Calculated properties

Calculations on the (010) surface of CuTiGe (Pnma) (5.7 Å film) with r2SCAN+SOC yield a density of states within about 0.2 eV of the Fermi level of 0.736 states/eV per atom. Calculations on a (111)-oriented surface of Mg2 O1 Sc6 (Fm-3m, no. 225) (thickness t = 5.2 Å) with DFT-PBEsol yield a surface energy of 1.31 J/m². Calculations on Rh(Pd)[0] (site 2 of 3) in Ca4 Pd3 Rh1 (P4/mmm, no. 123) (periodic cell with 32 atoms) with DFT (LDA) yield a density of states within about 0.4 eV of the Fermi level of 0.412 states/eV per atom. With r2SCAN+D3(BJ), we obtain for a neutral W vacancy (next to 3 Se and 3 Te) in W2SSe2Te (P3m1) (24-atom cell, from the pure elements) a formation energy of 3.19 eV. With DFT-HSE06, we obtain for the (110) surface of Mn2Zn5 (C2/c) (8.6 Å film) (remark: not the ground state) a calculated band gap of 0.00 eV. With DFT-PBEsol, we obtain for Au substituting for Mn (site 2 of 3) in Mn3WO6 (R3) (1 in 12) (remark: doubtful) a calculated widest gap near the Fermi level of 0.247 eV. Calculations on B(i)[0] in N1 Zr3 (R-3c, no. 167) (periodic cell with 32 atoms) with DFT-PBEsol yield a density of states within about 0.4 eV of the Fermi level of 0.760 states/eV per atom. Calculations on a neutral O vacancy (site 3 of 3) in Ba2LaRuO6 (P-1) (30-atom cell, from the pure elements) with r2SCAN+rVV10 (remark: not the ground state; doubtful: it includes the strain energy of another functional's geometry) yield a formation energy of 4.61 eV. With PBEsol+DMFT, we obtain for Sb substituting for Ni in L12 Ni3Ge (Pm-3m) (8.33% Sb) a largest lasting moment of a d shell in the paramagnet of 0.094 μB and a largest instantaneous moment of a d shell of 0.999 μB. With PET-OMat-S+D3(BJ) (machine-learned potential), we obtain for a two-dimensional crystal of Bi1 In1 S1 (C2/m, no. 12) (2L) a cleavage energy of 0.40 J/m². With rVV10, we obtain for Ca1 Cl6 Mn1 (C2, no. 5) (remark: doubtful) a hole mass (harmonic mean over directions) of 2.592 m_e. Calculations on Au1 In1 Sb1 (P3m1, no. 156) with DFT-PBEsol yield a density of states within about 0.4 eV of the Fermi level of 0.488 states/eV per atom.